Computed values

MgLa2HfO6 in R-3 / BEEF-vdW / calculated E_gap: 4.12 eV
ordered Cd0.6Zn0.4Se0.4Te0.6(11-20) slab in R3m, 8.7-Å-thick slab / BEEF-vdW / valence band maximum below the vacuum level: 5.65 eV
ordered In0.4Ga0.6As0.2Sb0.8(100) slab in Imm2, 8.7-Å-thick slab / HSE03 / valence band maximum below the vacuum level: 4.79 eV
SrIr2Si2 in P4/nmm / PBEsol / bulk elastic modulus: 152 GPa
Hf2CoSi2(010) slab in C2/m, 5.8-Å-thick slab / PBEsol / near-Fermi-level density of states (DOS, window half-width ≈ 0.2 eV): 1.008 states/eV per atom
TiMnSb(11-20) slab in P63/mmc, 4.5-Å-thick slab / PBEsol (remark: doubtful) / near-Fermi-level density of states (DOS, window half-width ≈ 0.2 eV): 0.866 states/eV per atom / spin polarization near the Fermi level: -21.32 % / highest spin moment of any atom: 3.030 μ_B
Ti5Se4 in I4/m / LAK (remark: doubtful: it includes the strain energy of another functional's geometry) / ΔH_f: -1.02 eV atom⁻¹
magnesium metavanadate (MgV2O6) in C2/m, neutral Ne at an interstitial site, 54-atom supercell, elemental reference states / LDA (remark: doubtful: it includes the strain energy of another functional's geometry) / E_f: 0.04 eV
Y2Te3 in Fddd, (001) surface, 12.9 Å film / HSE06 / valence band maximum below the vacuum level: 5.46 eV
PdAlPb in F-43m / EAM (force field) / average volume per atom: 23.5 Å³/atom
Ti2MoNi(110) slab in P4/mmm, 8.7-Å-thick slab / LDA / near-Fermi-level density of states (DOS, window half-width ≈ 0.2 eV): 1.120 states/eV per atom
Ta2VO6 in P42/mnm, C on the O site (site 1 of 2), sublattice concentration 1/24 / OFR2 (remark: not the ground state; doubtful: it includes the strain energy of another functional's geometry) / substitution energy: 5.29 eV
Ni3InAl2(110) slab in P4/mmm, 8.3-Å-thick slab / LDA / electron work function: 4.78 eV
TaRu3Ni3Al5 in P4mm, Mn on the Ru site (next to 8 Al, 1 Ni and 5 Ru), sublattice concentration 1/12 / r2SCAN / near-Fermi-level density of states (DOS, window half-width ≈ 0.4 eV): 0.491 states/eV per atom / spin polarization near the Fermi level: -1.35 % / net spin magnetization integrated over the cell: 3.342 μ_B / highest spin moment of any atom: 3.234 μ_B
V2CdCl6 in C2/m, sheet, 1 layer / r2SCAN (remark: not the ground state) / highest spin moment of any atom: 2.624 μ_B
GeSi5 in Pmn21, N on the Ge site, sublattice concentration 1/4 / r2SCAN / substitution energy: 1.44 eV